First-principles data

We ran PBEsol on HSE06 geometries on the Ti_Si-Hᵢ complex in beta-Si₃N₄ (q = 0, S = 1/2, approximate Cs symmetry) and found that its N↑ − N↓ summed over all H atoms is 0.02 electrons, its N↑ − N↓ summed over all N atoms is 0.11 electrons, its N↑ − N↓ summed over all Si atoms is 0.09 electrons and its N↑ − N↓ summed over all Ti atoms is 0.78 electrons.
We ran DD-PBE0 on HSE06 geometries on Sn on Hf's site next to interstitial H in monoclinic HfO2 (P21/c) (charge 0, spin 1/2, about C1 symmetry) (remark: this charge is never the stable one) and found that its N↑ − N↓ summed over all H atoms is 0.00 electrons, its N↑ − N↓ summed over all Hf atoms is 0.07 electrons, its N↑ − N↓ summed over all O atoms is 0.52 electrons and its N↑ − N↓ summed over all Sn atoms is 0.41 electrons.